Simulation summary

## Fe5Ni2 in I4/mmm, (001) surface
r2SCAN meta-GGA results
WF: 4.2 eV

## Ti2InN MAX phase, fluorine interstitial (F_i)
r2SCAN meta-GGA results
relaxation volume Ω_rel of an interstitial fluorine atom: 12.8 Å³
F-induced change in net cell magnetic moment (one atom added): 0.00 Bohr magnetons

## CoNiSb6 (100) in No. 12, spin-restricted
r²SCAN+rVV10 results
WF: 4.7 eV

## YCu2O4 (111) in No. 15
r2SCAN meta-GGA results
remark: on (111), next to O and Y
final-state energy for H2 dissociation onto adjacent sites (r2SCAN): 0.77 eV

## Ni4PdPt3 in No. 99
r2SCAN meta-GGA results
shear modulus G: 92 GPa
modulus of elasticity: 243 GPa

## LiAgTiF6 in P-31c
r2SCAN meta-GGA results
ΔEf: -3.0 eV/atom

## MgHg4Te5 (100) in No. 82
band alignment in G0W0 (on r²SCAN's bands) results
IP (G0W0): 5.64 eV
electron affinity χ of the lowest-energy surface from G_0W_0: 5.03 eV

## Ba15CaZr4Ti12O48 in No. 160
HSE06 hybrid DFT results
calculated band gap with SOC: 4.25 eV
calculated density: 5.93 g/cm^3
formation energy with respect to competing phases: 7 meV/atom

## ZnGaAsS in No. 160
r2SCAN meta-GGA results
lowest E_f (antisite pair): 0.83 eV

## Hf4C3Sb in No. 194
r²SCAN+rVV10 results
B0: 193 GPa

## TbFeAl (100) in No. 38
r2SCAN meta-GGA results
γ_surf: 1.4 J m-2

## cubic BN, carbon atom occupying a nitrogen lattice site (C_N)
the study of a defect (r²SCAN, along one configuration coordinate) results
HR factor of the defect: 6.0
room-temperature spectral width of the acceptor emission: 0.772 eV